Simulation summary

With r2SCAN+rVV10, we obtain for PdBa6Se5 (No. 12) a ⟨V_Bader⟩(Ba) of 28.6 Å³, a ⟨V_Bader⟩(Pd) of 41.7 Å³ and a ⟨V_Bader⟩(Se) of 43.1 Å³. With r2SCAN, we obtain for Hf2YP3 (No. 164) an absorption cross section per unit volume of a small sphere in water from 400 to 700 nm of 16 μm²/μm³ and an absorption cross section per unit volume of a small sphere in water from 700 to 1350 nm of 12 μm²/μm³. With r2SCAN, we obtain for Ni2SmGe2 (No. 139) a cell volume per atom of 16.3 Å3/atom. With r2SCAN+rVV10, we obtain for C15H16AgN3O3S (No. 2) a hole eff. mass (c direction) of 2.3 m_0 and a hole effective mass at 14° from the normal to the bc plane of 21 m_0. With r2SCAN+U, we obtain for VMg3O4 (No. 221) an energy offset ΔE to the next same-spin valence band of 0.00 eV. With r2SCAN, we obtain for CaYAu4Zn2 (P4/mmm) a ΔEf of -0.58 eV atom⁻¹. With r2SCAN, we obtain for OsPm2LiO6 (No. 14) a nearest-neighbour Os–O distance of 1.96 angstrom, a nearest-neighbour Li–O distance of 2.05 angstrom and a nearest-neighbour Pm–O distance of 2.33 angstrom. Calculations on Hf2V3Ga4 (P21/c) with r2SCAN yield a ⟨V_Bader⟩(Hf) of 15.5 Å³, a ⟨V_Bader⟩(V) of 12.4 Å³ and a ⟨V_Bader⟩(Ga) of 19.4 Å³. With r2SCAN+rVV10, we obtain for C8H20Br4N2Pb (No. 14) a ⟨V_Bader⟩(N) of 12.2 Å³, a ⟨V_Bader⟩(H) of 6.0 Å³, a ⟨V_Bader⟩(Pb) of 24.7 Å³, a ⟨V_Bader⟩(C) of 7.8 Å³ and a ⟨V_Bader⟩(Br) of 40.5 Å³. With r2SCAN, we obtain for Ga2Y5Ge (No. 140) a resistivity × MFP, worst axis of 46.0 ×10⁻¹⁶ Ω m². With r2SCAN, we obtain for Cu2AsO4 (No. 141) a log-log slope of magnetic moment versus volume of 0.15 and a B of 34.7 GPa. With r2SCAN, we obtain for Ca3Ni2Ge4 (C2/m) an elastic modulus c44 of 41.7 GPa, an elastic modulus c55 of 34.3 GPa, an elastic modulus c66 of 50.5 GPa, an elastic modulus c15 of 8.8 GPa, an elastic modulus c25 of -2.1 GPa and an elastic modulus c35 of -1.3 GPa. Calculations on Bi2Tl3SbSe6 (No. 12) with r2SCAN+rVV10 yield a cell volume per atom of 29.0 Å3/atom. With r2SCAN, we obtain for PuAgBa2O6 (No. 87) a ΔEf of -2.50 eV atom⁻¹. With r2SCAN+rVV10, we obtain for BaSeF (No. 12) a ⟨V_Bader⟩(Ba) of 24.8 Å³, a ⟨V_Bader⟩(Se) of 33.1 Å³ and a ⟨V_Bader⟩(F) of 14.4 Å³. With r2SCAN, we obtain for Mg2NiAu8 (Immm) a bare Drude plasma energy of 4.91 eV, a lowest of the three principal unscreened plasma energies of 4.54 eV, a −Re(ε)/Im(ε) at a wavelength of 633 nm of 0.87, an αs (opaque sample) of 29 %, a visible light transmission (VLT) through a 10 nm film of 26 % and a hyperbolic bandwidth of 0.00 eV. Calculations on Mg2Ag6Sn (C2/m) with r2SCAN yield a bare Drude plasma energy of 6.41 eV, a lowest of the three principal unscreened plasma energies of 6.04 eV, an energy of the lowest plasmon mode of 8.76 eV, a −Re(ε)/Im(ε) at a wavelength of 633 nm of 0.78, an αs (opaque sample) of 25 % and a visible light transmission (VLT) through a 10 nm film of 23 %. With r2SCAN, we obtain for PtNi3 (No. 44) a number of 3d electrons per nickel atom in filled states of 8.8, a Ni 3d-band center vs. EF (occupied states) of -2.16 eV, a number of 5d electrons per platinum atom in filled states of 9.0 and a Pt 5d-band center vs. EF (occupied states) of -4.17 eV. Calculations on NiHf2AsP (No. 194) with r2SCAN yield an electronic density of states N(EF) with SO coupling of 0.16 per eV per atom. With r2SCAN+rVV10, we obtain for Ba6Au3IBr2 (C2/m) a ⟨V_Bader⟩(Ba) of 31.2 Å³, a ⟨V_Bader⟩(Au) of 45.5 Å³, a ⟨V_Bader⟩(I) of 52.3 Å³ and a ⟨V_Bader⟩(Br) of 44.6 Å³. Calculations on Mo3W5Ta (No. 2) with r2SCAN yield an electronic density of states N(EF) with SO coupling of 0.37 per eV per atom. With r2SCAN, we obtain for CaAlB14 (Imma) a L* value of 54, a color coordinate a* of 1, a CIELAB yellow-blue coordinate b* of -7 and a CIELAB chroma C* of 7. Calculations on SnRu2NiSc4 (No. 166) with r2SCAN yield a bulk elastic modulus of 122 GPa. Calculations on CaZn2B2O6 (No. 147) with r2SCAN+rVV10 yield a number of 3d electrons per zinc atom in filled states of 9.9, a zinc 3d band centre (filled states only, valence band top at zero) of -4.57 eV, a number of 2p electrons per boron atom in filled states of 1.1, a boron 2p band centre (filled states only, valence band top at zero) of -4.39 eV, a number of 2p electrons per oxygen atom in filled states of 5.1 and an oxygen 2p band centre (filled states only, valence band top at zero) of -2.64 eV.